Calculated properties

According to r²SCAN+rVV10, the band of the N-H stretch of weakly hydrogen-bonded NH bonded to three Al (the lower in wavenumber of 2 such; one mode per cell) at the reacting site after the step O-H* + MoO2Cl2 → O-MoO2Cl* + HCl on OH/H-terminated AlN(10-10) (one OH on each surface Al, one H on each surface N) (cell area 0.9 nm²) (remark: the product may have lower forms; rough for a hydrogen-bonded group) has an anharmonic wavenumber (Morse estimate) of 3175 cm-1. At the r²SCAN ΔSCF on r²SCAN+rVV10 geometries level, an O atom (bonded to C and Hf, and to Hf of the surface; one of 2 alike) of intact adsorbed Hf(OtBu)4 on (-111)-oriented monoclinic HfO2 after surface hydroxylation (2.3 × 10¹⁴ terminal and 2.3 × 10¹⁴ bridging OH groups/cm²) (adsorbed at an areal density of 0.57/nm²) (remark: its lab check passed, but had no case like this) shows a core-level O 1s binding energy (from the vacuum level of the adsorbate-free surface, calibrated to one measured line) of 536.02 eV, a core-level O 1s binding-energy shift (relative to the substrate's own line) of 0.82 eV, an initial-state part of the O 1s shift (relative to the substrate's own line) of 0.35 eV and a final-state (screening) part of the O 1s shift (relative to the substrate's own line) of 0.47 eV. At the r²SCAN molecular dynamics level, one impact of a neutral 35 eV Ar atom on rearranged form of amorphous SiO2 with F (incident along the normal, aimed at a point 0.1 Å from the highest Si atom, on a line that passes 0.89 Å from F 0.8 Å above the top and 0.10 Å from Si 0.4 Å below the top, slab at 0 K) (remark: one trajectory, not a mean; a learned potential made the glass) shows a greatest recoil energy of any of the slab's F atoms of 14.55 eV. According to LC-ωPBE-D3(BJ)/SMD//B3LYP-D4, the cleavage of the In–As bond by HF in water for the In(OH)2(H2O)-AsH2 cluster model of InAs (3 added explicit waters, c(etchant) = 1 mol/L, via initial addition of the new group to the metal) (remark: this method missed its lab check; includes the metal's uptake of water; the metal may hold too few waters) has a Gibbs energy of the product complex relative to the separated reactants (25 °C) of 11.4 kJ/mol. According to optB88-vdW//rev-vdW-DF2, SiFI/HfSi(210) (Si termination, lattice parameters b < c < a) (remark: the same calculation in rev-vdW-DF2 missed its lab check) has a formation energy (against HF(g), SiH4(g), HI(g) and H2(g)) of -3.06 eV. At the r²SCAN level, an O atom (bonded to 2 In and 1 Ga at 1.92 to 2.17 Å) in amorphous In-Ga mixed oxide with a molar In-to-Ga ratio of 2:1 (sample 7, generated by quenching, no defect introduced) (remark: such values missed their lab check; a learned potential made the glass) shows a quadrupole coupling C_Q of ¹⁷O of 4.48 MHz and a field-gradient asymmetry η of 0.60. At the r²SCAN on HSE06 geometries level, F on N's site next to Fe on Ga's site in wurtzite GaN in P63mc (charge +1, spin 2, about Cs symmetry, nucleus: N with 3 Ga at 1.91 to 1.94 Å and 1 Fe at 1.95 Å, 1.95 Å from the atom with the most spin) shows a quadrupole coupling eQVzz/h of ¹⁴N of -1.12 MHz and a net spin on the atom (in its Voronoi cell) of 0.116 electrons. At the HSE06 level, Sb incorporated on the Ga sublattice (Sb_Ga) in gallium phosphide (GaP) (charge -1, spin 1/2, about C3v symmetry, nucleus: P with 4 Ga at 2.36 to 2.37 Å, 6.65 Å from the atom with the most spin, mean of 3 alike) shows a net spin on the atom (in its Voronoi cell) of 0.010 electrons, a net s spin on the atom (in its PAW sphere) of 0.001 electrons, a net p spin on the atom (in its PAW sphere) of 0.003 electrons and a net d spin on the atom (in its PAW sphere) of 0.001 electrons. According to r²SCAN, an O atom (bonded to 2 In and 1 Ga; 3.44 Å from the defect) at an O vacancy (charge +2; the missing O was bonded to 1 In, 1 Ga and 1 Zn; nearest metals Ga at 2.2 Å, In at 2.5 Å, Zn at 2.6 Å, In at 3.1 Å and Ga at 3.5 Å) in amorphous multicomponent oxide with In, Ga and Zn cations in a mole ratio of 3:2:1 (remark: such values missed their lab check; a learned potential made the glass) has a quadrupole coupling C_Q of ¹⁷O of 4.91 MHz and a field-gradient asymmetry η of 0.21. At the PW6B95-D3(BJ)//ωB97X-D3(BJ) (ωB97X-V for some structures) level, the product complex of the gas-phase abstraction Ni(acac)2 + NH2 → Ni(CH3C(O)CHC(CH2)O)(acac) + NH3 (quartet; acac: acetylacetonate) (remark: not checked against measurements; a ground state's spin is unsure) shows an enthalpy at 298 K relative to the separated reactants of -123.6 kJ/mol. At the r²SCAN level, Li diffusion via vacancies in iridium monosilicide (IrSi) in Pnma (Si sublattice, paired with V_Si, lattice parameters b < a < c) (remark: this method missed its lab check) shows an activation energy of diffusion at a fixed vacancy concentration of 0.64 eV. At the r²SCAN level, an O vacancy with added NH near the interface of orthorhombic Hf0.5Zr0.5O2(100) on amorphous SiO2 (0.3 Å from interface 1, on the orthorhombic Hf0.5Zr0.5O2 side) (remark: one site in one model; a nearby site is lower; a lower state of another sort isn't counted; includes a wider rearrangement of the stack; its depth differs with its charge; not checked against measurements) shows a binding energy (positive if bound) relative to a free NH radical (charge +2 before and after) of 1.79 eV. According to binary-encounter-Bethe (BEB) theory on G0W0 levels//ωB97X-D3(BJ), gaseous GeClI (name: chloroiodogermylene) (remark: not checked against measurements) has an electron-impact ionization rate coefficient (Maxwellian electrons, kT = 2 eV) of 6.1e-16 m³/s, an electron-impact ionization rate coefficient (Maxwellian electrons, kT = 3 eV) of 4.5e-15 m³/s, an electron-impact ionization rate coefficient (Maxwellian electrons, kT = 5 eV) of 2.6e-14 m³/s and an electron-impact ionization rate coefficient (Maxwellian electrons, kT = 10 eV) of 1.1e-13 m³/s. At the CCSD(T)//ωB97X-D3(BJ) level, the gas-phase abstraction pathway from GeH4 + O to GeH3 + OH shows a reaction enthalpy at 298 K of -64.6 kJ/mol. At the HSE06 level, a near-interface oxygen interstitial in Al2O3/4H-SiC(0001) (5.2 Å into the amorphous Al2O3 from interface 2, the C face, (000-1), of 4H-SiC against Al2O3, bonded to 2 Al at charge 0, bonded to 3 Al at charge -2, Fermi level at the VBM of 4H-SiC, against O2 molecules) (remark: one site in one model; the defect moves or rebonds away from this site; not checked against measurements) shows a formation energy (charge 0) of 0.53 eV. At the r²SCAN level, polar Pca2₁ ZrO2 with cation-site fractions of 3.12% Y and 3.12% V (unstressed, one Zr30YVO64 SQS, uniform polarization inversion, SA-type oxygen displacement across the cation planes, Pbcm structure on the path) (remark: not checked against measurements) shows a switching barrier of 140.1 meV per formula unit, an energy of the reversed state relative to the start, with the dopants left in place of -0.5 meV per formula unit and a spontaneous polarization (half the charge switched along c) of 73.0 μC/cm².